First-principles data

Task: estimate the r2SCAN result for Ga2GeSe (I-42d, tetragonal).
Answer: powder SHG coefficient 143 pm/V, largest nonlinear optical coefficient d with fundamental and second harmonic polarised in the same direction 196 pm/V and Miller δ 0.099 pm/V

Task: estimate the r2SCAN+rVV10 result for AlInS3 (Cmc21, orthorhombic) (T/K = 300).
Answer: phonon frequency below which 50% of the heat is carried 38 cm⁻¹ and phonon frequency below which 90% of the heat is carried 138 cm⁻¹